r²SCAN+rVV10 predicts that strontium-doped HfO$_2$ in the polar Pca2_1 phase, Sr on 3.12% of cation sites with compensating V_O on 1.56% of O sites ((111) film, in-plane biaxial strain +1%, a single quasi-random Hf$_{31}$SrO$_{63}$ configuration) has a Bader charge of Sr (average) of 1.59 e, a Bader charge of Hf (average) of 2.73 e and a Bader charge of O (average) of -1.37 e.

r²SCAN+rVV10 gives strontium-doped ZrO$_2$ in the polar Pca2_1 phase, Sr on 3.12% of cation sites with compensating V_O on 1.56% of O sites (polar-phase (001) in-plane lattice, ε$_∥$ = -2%, this phase in its lowest-energy epitaxial orientation, single quasirandom Zr$_{31}$SrO$_{63}$ supercell) a Bader charge of Sr (average) of 1.59 e, a Bader charge of Zr (average) of 2.68 e and a Bader charge of O (average) of -1.34 e.